Simulation summary

formula, case, theory, remark, ΔE_seg of the lowest-energy segregation site vs. the most stable bulk Ru site (negative = favourable) [eV]
Co at the Σ7 (21-30)[0001] symmetric tilt grain boundary in hcp Ru, 1.64 solute atoms per nm², RPBE, the same calculation in r2SCAN missed its lab check, -0.42